Calculated properties

CHGNet 0.3.0+D3(BJ) (machine-learned potential) run on HfSnSi2O8 (space group Pm, No. 6), under biaxial strain of +3% in the (001) plane finished: V/N = 10.3 A^3/atom
PW91 run on CrNb3N4 (space group R-3m) finished: net magnetization = 0.28 μ_B/atom
r2SCAN+rVV10 run on ZrVN2 (space group P-6m2, No. 187) (remark: doubtful) finished: mean Fermi velocity ⟨v_F⟩ = 3.059 10⁵ m/s
RPBE+D3 run on tetragonal BiOI (space group P4/nmm, No. 129) finished: compression modulus = 31 GPa
GGA-PBEsol run on Mn2ReCSn (space group P4/mmm, No. 123), under biaxial strain of +0.5% in the (001) plane finished: D(E) averaged from about 0.2 eV below to about 0.2 eV above E_F = 0.588 states/eV per atom, spin polarization near the Fermi level = -23.87 %, maximum spin magnetic moment on a single atom = 1.345 Bohr magnetons, strain energy E_s = 1.054 meV atom⁻¹, mean biaxial stress (tension positive) = 2.849 GPa
PET-OMat-S (machine-learned potential) run on TiTa2IrCo8 (space group Cm, No. 8), under biaxial strain of -1% in the (001) plane finished: strain energy E_s = 3.814 meV atom⁻¹, mean biaxial stress (tension positive) = -5.189 GPa
GGA-PBEsol run on Ti6GaSn (space group P-6m2, No. 187) (remark: doubtful) finished: D(E) averaged from about 0.2 eV below to about 0.2 eV above E_F = 0.786 states/eV per atom
r²SCAN run on CuIn (space group P4/mmm), started as Cmmm (remark: doubtful) finished: mean Fermi velocity ⟨v_F⟩ = 12.06 10⁵ m/s
HSE run on CdMnCl4, free-standing 2D crystal, under an in-plane biaxial strain of +1.2% finished: maximum spin magnetic moment on a single atom = 4.562 Bohr magnetons
GGA-PBEsol run on TiNbO4 (space group Cmmm) finished: formation energy from the elements = -2.89 eV per atom
GGA-PBEsol run on Ce3ZrO8 (space group C2/m) finished: calculated direct gap E_g,dir = 2.049 eV
GGA-PBEsol run on Ru2AlO4 (space group Fd-3m), on the lattice of Fe2AlO4 finished: mean nearest-neighbour (NN) spacing = 1.857 Å, average Ru-site bond length (6 nearest neighbors) = 2.075 Å
GGA-PBE run on Nb3WO8 (space group P2/m, No. 10), uniaxial strain ∥ [010]: -3%, transverse dimensions constant (remark: doubtful) finished: strain energy E_s = 12.55 meV atom⁻¹
r²SCAN run on MoReSe4, free-standing 2D crystal, under an in-plane biaxial strain of -0.5% finished: electron work function = 4.35 eV
DFT-LDA run on Ni3Sb2PBr (space group C2, No. 5), uniaxial [100] strain of +2.25% finished: D(E) averaged from about 0.4 eV below to about 0.4 eV above E_F = 0.524 states/eV per atom
GGA-PBEsol run on Ta2NbC3 (space group I4/mmm, No. 139) finished: V/N = 11.0 A^3/atom
r²SCAN run on rock-salt BaO (space group Fm-3m) finished: calculated E_gap = 2.38 eV [observed: band gap 4.0 eV (rocksalt)]
GW (G₀W₀@PBE) run on cubic Li3Bi, under biaxial strain of +1.2% in the (001) plane finished: calculated direct gap E_g,dir = 1.793 eV
SCAN run on Ni2CuAl3 (space group Pm, No. 6) finished: D(E) averaged from about 0.2 eV below to about 0.2 eV above E_F = 0.401 states/eV per atom
r²SCAN run on MgZnO2 (space group R-3m) (remark: doubtful: it includes the strain energy of another functional's geometry) finished: relative energy vs. the P-4m2 polymorph = -29.63 meV atom⁻¹
GGA-PBE run on Ba2TiRuO6 (space group P4/mmm) (remark: without LO-TO splitting) finished: highest-frequency Γ mode without LO–TO splitting = 602 1/cm
PBE+U run on CrTeO3F (space group P21/c, No. 14) finished: maximum spin magnetic moment on a single atom = 2.930 Bohr magnetons
PBE+rVV10L run on MgGa2SiO6 (space group P-6m2), at 3 GPa finished: calculated direct gap E_g,dir = 0.834 eV
MACE-MPA-0 (machine-learned potential) run on MgLu2In (space group Fm-3m) finished: compression modulus = 54 GPa